Calculations on In2GaAlO6 (P-6m2) (-1.5% biaxial strain in the (0001) plane) with DFT (PBE) yield a mean electron effective mass of 0.23 m_e.
Calculations on InAlO3 (R3m) (-3% biaxial strain in the (11-20) plane, other dimensions held) with r2SCAN+rVV10 yield a mean electron effective mass of 0.31 m_e.
Calculations on Sr2TiHfO6 (I4/m) with DFT (PBEsol) (remark: doubtful) yield a mean electron effective mass of 0.76 m_e.
Calculations on TiSi2O6 (C222) with DFT (PBEsol) (remark: doubtful) yield a mean electron effective mass of 3.14 m_e.
Calculations on Ge2Sc2S2Te3 (Cm) with WC yield a mean electron effective mass of 0.51 m_e.
With DFT (LDA), we obtain for Tl<sub>2</sub>PbSnICl<sub>5</sub> (#47) a mean electron effective mass of 0.20 m_e.
Calculations on Ge<sub>2</sub>SiN<sub>4</sub> (#122) with DFT (PBEsol) yield a mean electron effective mass of 0.31 m_e.
Calculations on cubic perovskite BaTiO<sub>3</sub> (shear strain of +2.25% between the [001] and [110] directions) with vdW-DF-cx yield a mean electron effective mass of 0.56 m_e. Experiment gives unstrained BaTiO3 (phase not stated) an electron mass of 10 m_e (smallest effective mass, slightly oxygen-deficient).